Calculated properties

Within hybrid DFT (HSE06), KPrCdSe$_{3}$ (Cmcm) is found to have a maximum local spin moment of 2.000 Bohr magnetons.

Within PET-OMat-S (machine-learned potential), NbFeIrNi (Pmmm) ((001) plane strained biaxially by -3%) is found to have a strain energy E$_{s}$ of 19.69 meV per atom and an avg. in-plane stress (+ = tension) of -8.793 GPa.